{"compound": "Cr1 N5 Nb2 Ti2", "space_group": "R3m, #160", "method": "DFT-PBEsol", "mean atomic volume [Å3/atom]": 9.6}